Relaxed structures from a DFT study of Ru(dmbd)(CO)3 adsorbed on Ru(0001) precovered with 3.8 CO per nm²

They can include metastable forms and reference structures, such as a clean host or a free molecule. Learned potentials proposed many of the starting structures, and made any amorphous part.

A slab (C15H10O9Ru101), relaxed in rev-vdW-DF2 with the first 50 atoms held:
135
Lattice="13.5531 0 0 -6.7765 11.7373 0 0 0 25" pbc="T T F"
Ru 0 1.565 6
Ru 2.711 1.565 6
Ru 5.421 1.565 6
Ru 8.132 1.565 6
Ru 10.842 1.565 6
Ru -1.355 3.912 6
Ru 1.355 3.912 6
Ru 4.066 3.912 6
Ru 6.777 3.912 6
Ru 9.487 3.912 6
Ru -2.711 6.26 6
Ru 0 6.26 6
Ru 2.711 6.26 6
Ru 5.421 6.26 6
Ru 8.132 6.26 6
Ru -4.066 8.607 6
Ru -1.355 8.607 6
Ru 1.355 8.607 6
Ru 4.066 8.607 6
Ru 6.776 8.607 6
Ru -5.421 10.955 6
Ru -2.711 10.955 6
Ru 0 10.955 6
Ru 2.711 10.955 6
Ru 5.421 10.955 6
Ru 1.355 0.782 8.138
Ru 4.066 0.782 8.138
Ru 6.777 0.782 8.138
Ru 9.487 0.782 8.138
Ru 12.198 0.782 8.138
Ru 0 3.13 8.138
Ru 2.711 3.13 8.138
Ru 5.421 3.13 8.138
Ru 8.132 3.13 8.138
Ru 10.843 3.13 8.138
Ru -1.355 5.477 8.138
Ru 1.355 5.477 8.138
Ru 4.066 5.477 8.138
Ru 6.777 5.477 8.138
Ru 9.487 5.477 8.138
Ru -2.711 7.825 8.138
Ru 0 7.825 8.138
Ru 2.711 7.825 8.138
Ru 5.421 7.825 8.138
Ru 8.132 7.825 8.138
Ru -4.066 10.172 8.138
Ru -1.355 10.172 8.138
Ru 1.355 10.172 8.138
Ru 4.066 10.172 8.138
Ru 6.777 10.172 8.138
Ru 10.846 1.567 10.249
Ru 6.765 3.902 10.245
Ru -5.421 10.934 10.226
Ru -0.02 1.569 10.277
Ru 2.719 1.575 10.257
Ru 5.419 1.574 10.267
Ru 8.136 1.56 10.266
Ru -1.35 3.915 10.286
Ru 1.365 3.91 10.26
Ru 4.061 3.921 10.28
Ru 9.479 3.923 10.28
Ru -2.714 6.255 10.264
Ru -0.012 6.274 10.262
Ru 2.713 6.271 10.256
Ru 5.428 6.27 10.252
Ru 8.143 6.275 10.261
Ru -4.082 8.617 10.268
Ru -1.343 8.622 10.266
Ru 1.354 8.594 10.268
Ru 4.067 8.61 10.283
Ru 6.772 8.593 10.29
Ru -2.705 10.952 10.273
Ru -0.009 10.955 10.252
Ru 2.702 10.973 10.264
Ru 5.428 10.969 10.302
Ru 1.359 0.805 12.316
Ru 4.076 0.779 12.313
Ru 9.505 0.801 12.327
Ru 5.419 3.133 12.32
Ru 8.127 3.143 12.307
Ru -0.021 3.163 12.319
Ru -1.378 5.472 12.319
Ru 9.517 5.466 12.322
Ru -0.011 7.825 12.324
Ru 2.728 7.838 12.327
Ru -4.045 10.203 12.333
Ru -1.382 10.185 12.33
Ru 4.044 10.156 12.324
Ru 2.73 3.117 12.355
Ru 10.844 3.139 12.358
Ru 1.318 5.498 12.448
Ru 4.078 5.512 12.425
Ru 6.821 5.452 12.444
Ru 5.409 7.835 12.402
Ru 8.155 7.83 12.399
Ru 1.354 10.135 12.441
Ru 6.806 10.242 12.42
Ru 6.753 0.807 12.451
Ru -2.709 7.832 12.45
Ru 12.197 0.769 12.564
C 6.745 8.678 13.776
C 10.817 1.458 14.137
C 1.613 1.511 14.167
C 6.672 1.012 14.324
H 9.74 1.071 14.262
C 7.209 5.327 14.293
C 4.106 5.545 14.319
C 0.997 5.619 14.304
C -2.684 7.69 14.336
C 1.176 9.816 14.29
H 10.788 2.542 14.44
H 3.69 10.617 14.549
O 2.251 2.447 14.627
Ru -6.252 11.723 14.691
H -0.705 3.176 14.913
C 11.701 0.619 14.972
O 6.768 8.62 14.984
O 7.431 5.258 15.429
O 0.809 5.687 15.448
O 1.088 9.641 15.436
C 4.349 11.002 15.355
O 6.647 1.135 15.478
O 4.114 5.556 15.476
O -2.662 7.589 15.489
C -4.78 10.908 15.546
H 5.099 10.227 15.558
C 12.681 1.22 15.87
C -0.677 2.711 15.915
O -3.886 10.459 16.121
H 3.709 11.107 16.25
H 0.279 2.977 16.382
H -1.488 3.167 16.509
C -0.156 0.389 16.766
H 6.23 11.168 17.111
H 0.558 0.865 17.439

A slab (C15H10O9Ru101), relaxed in rev-vdW-DF2 with the first 50 atoms held:
135
Lattice="13.5531 0 0 -6.7765 11.7373 0 0 0 25" pbc="T T F"
Ru 0 1.565 6
Ru 2.711 1.565 6
Ru 5.421 1.565 6
Ru 8.132 1.565 6
Ru 10.842 1.565 6
Ru -1.355 3.912 6
Ru 1.355 3.912 6
Ru 4.066 3.912 6
Ru 6.777 3.912 6
Ru 9.487 3.912 6
Ru -2.711 6.26 6
Ru 0 6.26 6
Ru 2.711 6.26 6
Ru 5.421 6.26 6
Ru 8.132 6.26 6
Ru -4.066 8.607 6
Ru -1.355 8.607 6
Ru 1.355 8.607 6
Ru 4.066 8.607 6
Ru 6.776 8.607 6
Ru -5.421 10.955 6
Ru -2.711 10.955 6
Ru 0 10.955 6
Ru 2.711 10.955 6
Ru 5.421 10.955 6
Ru 1.355 0.782 8.138
Ru 4.066 0.782 8.138
Ru 6.777 0.782 8.138
Ru 9.487 0.782 8.138
Ru 12.198 0.782 8.138
Ru 0 3.13 8.138
Ru 2.711 3.13 8.138
Ru 5.421 3.13 8.138
Ru 8.132 3.13 8.138
Ru 10.843 3.13 8.138
Ru -1.355 5.477 8.138
Ru 1.355 5.477 8.138
Ru 4.066 5.477 8.138
Ru 6.777 5.477 8.138
Ru 9.487 5.477 8.138
Ru -2.711 7.825 8.138
Ru 0 7.825 8.138
Ru 2.711 7.825 8.138
Ru 5.421 7.825 8.138
Ru 8.132 7.825 8.138
Ru -4.066 10.172 8.138
Ru -1.355 10.172 8.138
Ru 1.355 10.172 8.138
Ru 4.066 10.172 8.138
Ru 6.777 10.172 8.138
Ru -4.07 8.615 10.236
Ru 0.009 1.575 10.267
Ru 2.708 1.552 10.274
Ru 5.413 1.574 10.266
Ru 8.136 1.568 10.267
Ru 10.831 1.568 10.264
Ru -1.353 3.897 10.269
Ru 1.352 3.916 10.258
Ru 4.065 3.914 10.263
Ru 6.766 3.899 10.269
Ru 9.486 3.922 10.298
Ru -2.715 6.248 10.251
Ru 2.706 6.246 10.258
Ru 8.147 6.248 10.267
Ru 0.007 6.27 10.258
Ru 5.42 6.271 10.268
Ru -1.336 8.608 10.278
Ru 1.349 8.602 10.255
Ru 4.074 8.604 10.259
Ru 6.78 8.611 10.282
Ru -2.71 10.95 10.283
Ru 0.005 10.946 10.26
Ru -5.431 10.955 10.289
Ru 2.715 10.962 10.257
Ru 5.416 10.959 10.274
Ru 1.353 0.785 12.325
Ru 4.077 0.78 12.319
Ru 9.481 0.777 12.327
Ru -0.024 3.136 12.329
Ru 5.444 3.129 12.332
Ru 8.125 3.115 12.323
Ru 10.854 3.136 12.331
Ru -1.389 5.443 12.32
Ru 6.782 5.479 12.317
Ru -2.724 7.8 12.328
Ru 5.414 7.814 12.314
Ru 1.384 10.2 12.318
Ru 4.042 10.187 12.317
Ru 2.706 3.079 12.444
Ru 1.298 5.484 12.431
Ru 4.105 5.47 12.444
Ru 9.466 5.472 12.424
Ru -0.017 7.827 12.417
Ru 8.122 7.814 12.39
Ru 2.708 7.864 12.434
Ru -1.34 10.2 12.376
Ru 6.733 10.16 12.357
Ru 6.778 0.78 12.466
Ru 12.189 0.799 12.457
Ru -4.038 10.221 12.458
C -1.381 8.559 13.725
C 7.743 8.818 14.13
C 12.203 0.792 14.346
C 2.59 2.811 14.315
C 4.34 5.432 14.316
C 1.042 5.577 14.305
C 2.74 8.227 14.292
C 6.742 0.745 14.354
Ru -3.952 8.46 14.546
O 6.782 9.493 14.514
C -3.794 10.514 14.528
C 9.036 5.237 14.589
H 7.946 5.171 14.725
H 9.479 4.246 14.782
H -1.85 5.74 14.869
O -1.681 8.67 14.924
O -3.631 11.392 15.296
C 9.679 6.282 15.414
O 2.764 8.433 15.433
O 6.721 0.726 15.513
O 12.215 0.78 15.504
O 2.514 2.684 15.463
O 4.473 5.404 15.469
O 0.907 5.62 15.455
H 6.866 6.687 15.519
C -2.443 5.961 15.778
C 8.884 7.194 16.214
H -1.92 6.741 16.337
H -2.442 5.037 16.385
C 7.407 6.975 16.429
H 6.931 7.877 16.833
C -4.045 8.346 16.759
H -2.984 8.371 17.008
H 7.272 6.16 17.159
H -4.667 9.063 17.297

A slab (C15H10O9Ru101), relaxed in rev-vdW-DF2 with the first 50 atoms held:
135
Lattice="13.5531 0 0 -6.7765 11.7373 0 0 0 25" pbc="T T F"
Ru 0 1.565 6
Ru 2.711 1.565 6
Ru 5.421 1.565 6
Ru 8.132 1.565 6
Ru 10.842 1.565 6
Ru -1.355 3.912 6
Ru 1.355 3.912 6
Ru 4.066 3.912 6
Ru 6.777 3.912 6
Ru 9.487 3.912 6
Ru -2.711 6.26 6
Ru 0 6.26 6
Ru 2.711 6.26 6
Ru 5.421 6.26 6
Ru 8.132 6.26 6
Ru -4.066 8.607 6
Ru -1.355 8.607 6
Ru 1.355 8.607 6
Ru 4.066 8.607 6
Ru 6.776 8.607 6
Ru -5.421 10.955 6
Ru -2.711 10.955 6
Ru 0 10.955 6
Ru 2.711 10.955 6
Ru 5.421 10.955 6
Ru 1.355 0.782 8.138
Ru 4.066 0.782 8.138
Ru 6.777 0.782 8.138
Ru 9.487 0.782 8.138
Ru 12.198 0.782 8.138
Ru 0 3.13 8.138
Ru 2.711 3.13 8.138
Ru 5.421 3.13 8.138
Ru 8.132 3.13 8.138
Ru 10.843 3.13 8.138
Ru -1.355 5.477 8.138
Ru 1.355 5.477 8.138
Ru 4.066 5.477 8.138
Ru 6.777 5.477 8.138
Ru 9.487 5.477 8.138
Ru -2.711 7.825 8.138
Ru 0 7.825 8.138
Ru 2.711 7.825 8.138
Ru 5.421 7.825 8.138
Ru 8.132 7.825 8.138
Ru -4.066 10.172 8.138
Ru -1.355 10.172 8.138
Ru 1.355 10.172 8.138
Ru 4.066 10.172 8.138
Ru 6.777 10.172 8.138
Ru -4.069 8.605 10.228
Ru 2.724 10.944 10.239
Ru 0.005 1.571 10.276
Ru 2.717 1.565 10.281
Ru 5.415 1.565 10.255
Ru 8.12 1.587 10.264
Ru 10.843 1.567 10.264
Ru -1.357 3.898 10.268
Ru 1.352 3.914 10.272
Ru 4.055 3.929 10.261
Ru 6.787 3.905 10.273
Ru 9.479 3.909 10.264
Ru -2.72 6.26 10.28
Ru 0.004 6.278 10.268
Ru 2.717 6.26 10.257
Ru 5.413 6.257 10.277
Ru 8.14 6.256 10.273
Ru -1.344 8.61 10.284
Ru 1.34 8.596 10.259
Ru 4.072 8.616 10.264
Ru 6.79 8.608 10.281
Ru -5.43 10.954 10.274
Ru -2.716 10.965 10.276
Ru 0.013 10.957 10.251
Ru 5.412 10.963 10.274
Ru 1.377 0.825 12.326
Ru 4.049 0.818 12.321
Ru 0.02 3.128 12.321
Ru 2.692 3.116 12.326
Ru 10.839 3.133 12.329
Ru 8.119 3.151 12.339
Ru -1.34 5.465 12.32
Ru 4.08 5.498 12.331
Ru 6.757 5.506 12.321
Ru -2.753 7.829 12.349
Ru 5.407 7.811 12.314
Ru 1.376 10.179 12.307
Ru 4.058 10.174 12.315
Ru 6.753 0.761 12.436
Ru 9.482 0.756 12.424
Ru 12.231 0.801 12.446
Ru 1.355 5.463 12.447
Ru -0.015 7.836 12.425
Ru 8.123 7.816 12.406
Ru 2.719 7.858 12.445
Ru -1.334 10.198 12.375
Ru 6.73 10.152 12.359
Ru 5.394 3.17 12.459
Ru 9.521 5.458 12.469
Ru -4.041 10.251 12.468
C -1.383 8.64 13.731
C 9.571 4.078 14.18
C 7.72 8.77 14.177
C 6.432 0.524 14.288
C 9.514 0.697 14.309
C 12.632 0.851 14.291
H 10.381 3.295 14.319
C 5.209 3.418 14.318
H -1.449 4.824 14.336
C 1.365 5.279 14.323
C 2.812 8.082 14.319
C -3.866 10.64 14.358
Ru -3.964 8.447 14.547
H 8.614 3.653 14.555
H 7.212 5.653 14.584
O 6.78 9.46 14.571
C 10.016 5.363 14.719
O -1.744 8.66 14.93
C -2.064 5.43 15.055
H -1.66 6.444 15.122
O 6.257 0.399 15.427
O 12.863 0.884 15.428
O -3.758 11.234 15.371
O 9.533 0.699 15.468
O 5.122 3.574 15.466
O 1.346 5.17 15.478
C 9.122 6.243 15.474
O 2.871 8.218 15.469
C 7.664 5.891 15.572
H -1.867 4.924 16.02
H 7.074 6.702 16.016
H 7.544 4.992 16.2
C -3.924 7.228 16.352
H -2.881 7.228 16.671
H 8.924 7.687 17.052

A slab (C15H10O9Ru101), relaxed in rev-vdW-DF2 with the first 50 atoms held:
135
Lattice="13.5531 0 0 -6.7765 11.7373 0 0 0 25" pbc="T T F"
Ru 0 1.565 6
Ru 2.711 1.565 6
Ru 5.421 1.565 6
Ru 8.132 1.565 6
Ru 10.842 1.565 6
Ru -1.355 3.912 6
Ru 1.355 3.912 6
Ru 4.066 3.912 6
Ru 6.777 3.912 6
Ru 9.487 3.912 6
Ru -2.711 6.26 6
Ru 0 6.26 6
Ru 2.711 6.26 6
Ru 5.421 6.26 6
Ru 8.132 6.26 6
Ru -4.066 8.607 6
Ru -1.355 8.607 6
Ru 1.355 8.607 6
Ru 4.066 8.607 6
Ru 6.776 8.607 6
Ru -5.421 10.955 6
Ru -2.711 10.955 6
Ru 0 10.955 6
Ru 2.711 10.955 6
Ru 5.421 10.955 6
Ru 1.355 0.782 8.138
Ru 4.066 0.782 8.138
Ru 6.777 0.782 8.138
Ru 9.487 0.782 8.138
Ru 12.198 0.782 8.138
Ru 0 3.13 8.138
Ru 2.711 3.13 8.138
Ru 5.421 3.13 8.138
Ru 8.132 3.13 8.138
Ru 10.843 3.13 8.138
Ru -1.355 5.477 8.138
Ru 1.355 5.477 8.138
Ru 4.066 5.477 8.138
Ru 6.777 5.477 8.138
Ru 9.487 5.477 8.138
Ru -2.711 7.825 8.138
Ru 0 7.825 8.138
Ru 2.711 7.825 8.138
Ru 5.421 7.825 8.138
Ru 8.132 7.825 8.138
Ru -4.066 10.172 8.138
Ru -1.355 10.172 8.138
Ru 1.355 10.172 8.138
Ru 4.066 10.172 8.138
Ru 6.777 10.172 8.138
Ru -2.716 6.254 10.246
Ru -4.071 8.617 10.241
Ru 2.695 10.951 10.242
Ru 0.007 1.573 10.284
Ru 2.716 1.558 10.261
Ru 5.405 1.569 10.256
Ru 8.129 1.587 10.254
Ru 10.851 1.56 10.265
Ru -1.362 3.91 10.284
Ru 1.349 3.921 10.268
Ru 4.063 3.921 10.261
Ru 6.787 3.907 10.265
Ru 9.485 3.922 10.284
Ru 0.013 6.264 10.269
Ru 2.706 6.251 10.264
Ru 5.411 6.262 10.285
Ru 8.143 6.255 10.262
Ru -1.341 8.609 10.266
Ru 1.356 8.624 10.258
Ru 4.072 8.606 10.253
Ru 6.776 8.614 10.275
Ru 0.017 10.946 10.27
Ru -5.423 10.955 10.296
Ru -2.715 10.957 10.288
Ru 5.418 10.972 10.266
Ru 1.339 0.797 12.329
Ru 4.056 0.795 12.326
Ru 12.229 0.819 12.333
Ru -0.026 3.138 12.335
Ru 8.128 3.146 12.324
Ru 10.873 3.143 12.326
Ru -1.363 5.453 12.322
Ru 1.302 5.484 12.333
Ru 4.072 5.49 12.331
Ru 6.765 5.51 12.315
Ru -2.713 7.8 12.328
Ru 5.413 7.788 12.321
Ru 1.368 10.179 12.329
Ru 6.758 0.757 12.441
Ru 9.492 0.821 12.432
Ru 5.439 3.168 12.449
Ru 9.471 5.478 12.432
Ru 0.007 7.815 12.41
Ru 2.695 7.791 12.448
Ru 8.124 7.819 12.398
Ru -1.341 10.201 12.37
Ru 4.057 10.171 12.41
Ru 6.739 10.196 12.364
Ru 2.674 3.137 12.45
Ru -4.033 10.231 12.45
C -1.363 8.561 13.716
C 7.784 8.859 14.126
C 6.583 0.443 14.301
C 9.598 1.312 14.253
C 2.432 3.185 14.326
C 5.601 3.443 14.309
C 2.465 7.423 14.291
C 3.999 10.155 14.304
Ru -3.919 8.482 14.544
O 6.845 9.558 14.514
C -3.773 10.538 14.518
C 9.121 5.245 14.612
H 9.6 4.273 14.808
H 8.036 5.146 14.758
H -1.763 5.807 14.942
O -1.654 8.684 14.916
O -3.625 11.435 15.266
O 6.489 0.268 15.442
O 9.649 1.611 15.376
C 9.733 6.309 15.432
O 2.351 7.212 15.427
O 2.298 3.226 15.476
O 5.709 3.611 15.453
H 6.91 6.679 15.473
O 3.968 10.148 15.46
C -2.391 6.014 15.83
C 8.909 7.217 16.206
H -2.396 5.09 16.435
H -1.904 6.804 16.407
C 7.431 6.978 16.394
H 6.936 7.875 16.786
C -4.044 8.382 16.753
H -2.989 8.421 17.027
H 7.295 6.162 17.123
H -4.685 9.098 17.27

A slab (C15H10O9Ru101), relaxed in rev-vdW-DF2 with the first 50 atoms held:
135
Lattice="13.5531 0 0 -6.7765 11.7373 0 0 0 25" pbc="T T F"
Ru 0 1.565 6
Ru 2.711 1.565 6
Ru 5.421 1.565 6
Ru 8.132 1.565 6
Ru 10.842 1.565 6
Ru -1.355 3.912 6
Ru 1.355 3.912 6
Ru 4.066 3.912 6
Ru 6.777 3.912 6
Ru 9.487 3.912 6
Ru -2.711 6.26 6
Ru 0 6.26 6
Ru 2.711 6.26 6
Ru 5.421 6.26 6
Ru 8.132 6.26 6
Ru -4.066 8.607 6
Ru -1.355 8.607 6
Ru 1.355 8.607 6
Ru 4.066 8.607 6
Ru 6.776 8.607 6
Ru -5.421 10.955 6
Ru -2.711 10.955 6
Ru 0 10.955 6
Ru 2.711 10.955 6
Ru 5.421 10.955 6
Ru 1.355 0.782 8.138
Ru 4.066 0.782 8.138
Ru 6.777 0.782 8.138
Ru 9.487 0.782 8.138
Ru 12.198 0.782 8.138
Ru 0 3.13 8.138
Ru 2.711 3.13 8.138
Ru 5.421 3.13 8.138
Ru 8.132 3.13 8.138
Ru 10.843 3.13 8.138
Ru -1.355 5.477 8.138
Ru 1.355 5.477 8.138
Ru 4.066 5.477 8.138
Ru 6.777 5.477 8.138
Ru 9.487 5.477 8.138
Ru -2.711 7.825 8.138
Ru 0 7.825 8.138
Ru 2.711 7.825 8.138
Ru 5.421 7.825 8.138
Ru 8.132 7.825 8.138
Ru -4.066 10.172 8.138
Ru -1.355 10.172 8.138
Ru 1.355 10.172 8.138
Ru 4.066 10.172 8.138
Ru 6.777 10.172 8.138
Ru 2.7 6.247 10.247
Ru -4.067 8.603 10.226
Ru 2.72 10.947 10.243
Ru 0.014 1.573 10.26
Ru 2.706 1.556 10.268
Ru 5.411 1.579 10.267
Ru 8.132 1.578 10.264
Ru 10.843 1.566 10.267
Ru -1.36 3.892 10.279
Ru 1.351 3.934 10.268
Ru 4.072 3.916 10.261
Ru 6.767 3.906 10.285
Ru 9.485 3.909 10.262
Ru -2.72 6.261 10.274
Ru 0.015 6.272 10.29
Ru 5.422 6.277 10.262
Ru 8.144 6.252 10.27
Ru -1.348 8.608 10.277
Ru 1.344 8.61 10.267
Ru 4.073 8.604 10.261
Ru 6.788 8.608 10.286
Ru -5.431 10.956 10.281
Ru -2.712 10.958 10.272
Ru 0.012 10.951 10.253
Ru 5.409 10.961 10.271
Ru 1.358 0.796 12.319
Ru 4.072 0.796 12.313
Ru 5.434 3.138 12.33
Ru 10.85 3.128 12.333
Ru 0.008 3.154 12.317
Ru 8.098 3.161 12.341
Ru -1.32 5.464 12.331
Ru 1.338 5.484 12.336
Ru 6.777 5.49 12.32
Ru -2.756 7.826 12.347
Ru 5.401 7.829 12.315
Ru 1.369 10.194 12.313
Ru 4.057 10.164 12.314
Ru 9.484 0.755 12.429
Ru 4.095 5.477 12.447
Ru -0.009 7.824 12.424
Ru 8.118 7.815 12.407
Ru 2.676 7.852 12.441
Ru -1.339 10.216 12.381
Ru 6.729 10.153 12.357
Ru 6.746 0.794 12.453
Ru 12.236 0.796 12.45
Ru 2.694 3.11 12.451
Ru 9.523 5.459 12.467
Ru -4.042 10.242 12.466
C -1.379 8.619 13.718
C 9.594 4.059 14.164
C 7.715 8.746 14.184
C 9.482 0.662 14.312
C 6.383 0.823 14.309
C 12.598 0.874 14.302
C 2.498 2.894 14.32
H 10.407 3.276 14.308
H -1.412 4.817 14.333
C 4.282 5.465 14.322
C 2.422 8.025 14.308
C -3.877 10.622 14.361
H 8.639 3.633 14.544
Ru -3.962 8.438 14.544
H 7.243 5.598 14.577
O 6.778 9.437 14.581
C 10.038 5.345 14.707
O -1.741 8.663 14.917
C -2.043 5.417 15.048
H -1.647 6.433 15.121
O 12.807 0.925 15.442
O -3.771 11.222 15.371
O 9.483 0.642 15.472
O 6.179 0.856 15.451
O 2.377 2.774 15.466
O 4.406 5.454 15.476
C 9.142 6.218 15.466
O 2.285 8.135 15.454
C 7.686 5.859 15.563
H -1.85 4.907 16.012
H 7.087 6.671 15.993
H 7.567 4.968 16.204
C -3.91 7.209 16.341
H -2.868 7.216 16.66
H 8.935 7.662 17.043

A slab (C15H10O9Ru101), relaxed in rev-vdW-DF2 with the first 50 atoms held:
135
Lattice="13.5531 0 0 -6.7765 11.7373 0 0 0 25" pbc="T T F"
Ru 0 1.565 6
Ru 2.711 1.565 6
Ru 5.421 1.565 6
Ru 8.132 1.565 6
Ru 10.842 1.565 6
Ru -1.355 3.912 6
Ru 1.355 3.912 6
Ru 4.066 3.912 6
Ru 6.777 3.912 6
Ru 9.487 3.912 6
Ru -2.711 6.26 6
Ru 0 6.26 6
Ru 2.711 6.26 6
Ru 5.421 6.26 6
Ru 8.132 6.26 6
Ru -4.066 8.607 6
Ru -1.355 8.607 6
Ru 1.355 8.607 6
Ru 4.066 8.607 6
Ru 6.776 8.607 6
Ru -5.421 10.955 6
Ru -2.711 10.955 6
Ru 0 10.955 6
Ru 2.711 10.955 6
Ru 5.421 10.955 6
Ru 1.355 0.782 8.138
Ru 4.066 0.782 8.138
Ru 6.777 0.782 8.138
Ru 9.487 0.782 8.138
Ru 12.198 0.782 8.138
Ru 0 3.13 8.138
Ru 2.711 3.13 8.138
Ru 5.421 3.13 8.138
Ru 8.132 3.13 8.138
Ru 10.843 3.13 8.138
Ru -1.355 5.477 8.138
Ru 1.355 5.477 8.138
Ru 4.066 5.477 8.138
Ru 6.777 5.477 8.138
Ru 9.487 5.477 8.138
Ru -2.711 7.825 8.138
Ru 0 7.825 8.138
Ru 2.711 7.825 8.138
Ru 5.421 7.825 8.138
Ru 8.132 7.825 8.138
Ru -4.066 10.172 8.138
Ru -1.355 10.172 8.138
Ru 1.355 10.172 8.138
Ru 4.066 10.172 8.138
Ru 6.777 10.172 8.138
Ru 1.364 3.923 10.237
Ru -4.059 8.602 10.221
Ru -1.362 8.618 10.246
Ru 2.704 10.967 10.244
Ru 10.845 1.545 10.265
Ru 0.008 1.567 10.289
Ru 2.71 1.559 10.258
Ru 5.415 1.577 10.262
Ru 8.139 1.572 10.265
Ru -1.352 3.894 10.275
Ru 4.077 3.912 10.254
Ru 6.771 3.906 10.288
Ru 9.483 3.916 10.252
Ru -2.714 6.262 10.274
Ru 0.012 6.259 10.299
Ru 2.697 6.258 10.264
Ru 5.438 6.267 10.271
Ru 8.148 6.252 10.287
Ru 1.368 8.61 10.276
Ru 4.069 8.589 10.259
Ru 6.777 8.604 10.277
Ru 0.003 10.937 10.258
Ru -5.425 10.951 10.282
Ru -2.71 10.955 10.281
Ru 5.433 10.961 10.255
Ru 4.076 0.784 12.313
Ru 9.495 0.758 12.312
Ru 5.442 3.132 12.33
Ru 8.125 3.143 12.334
Ru 10.832 3.108 12.328
Ru -1.333 5.44 12.33
Ru 6.784 5.485 12.331
Ru -2.761 7.83 12.343
Ru 5.416 7.838 12.325
Ru 1.377 10.195 12.313
Ru 6.763 10.163 12.319
Ru 1.369 0.785 12.391
Ru 12.169 0.774 12.383
Ru 2.736 3.132 12.428
Ru 0.008 3.151 12.375
Ru 1.365 5.484 12.386
Ru 2.702 7.827 12.352
Ru 8.117 7.829 12.41
Ru -1.339 10.223 12.387
Ru 4.066 10.176 12.445
Ru 6.783 0.787 12.458
Ru 9.535 5.447 12.474
Ru 4.118 5.491 12.452
Ru 0.018 7.825 12.505
Ru -4.065 10.223 12.469
C -1.391 8.615 13.736
C -0.053 1.56 13.776
C 1.078 7.007 13.962
C 9.668 3.993 14.146
C 6.796 0.827 14.343
C 2.827 3.024 14.318
H 10.487 3.2 14.28
H -1.33 4.805 14.276
C 4.311 5.75 14.313
C 3.993 10.237 14.334
C 7.64 8.369 14.368
C -4.042 10.524 14.402
H 8.724 3.557 14.537
Ru -3.97 8.405 14.544
C 10.104 5.273 14.703
H 7.292 5.431 14.673
O -1.778 8.695 14.925
O -0.065 1.601 14.973
C -1.972 5.388 15.004
O 6.645 8.568 15.004
H -1.605 6.414 15.087
O 1.288 6.855 15.117
O -4.02 11.156 15.4
O 6.816 0.871 15.502
O 2.888 2.963 15.471
O 4.43 5.893 15.457
C 9.202 6.093 15.506
O 3.937 10.279 15.489
C 7.771 5.661 15.649
H -1.732 4.866 15.951
H 7.736 4.729 16.24
H 7.158 6.409 16.163
C -3.868 7.125 16.334
H -2.816 7.191 16.613
H 8.981 7.564 17.049
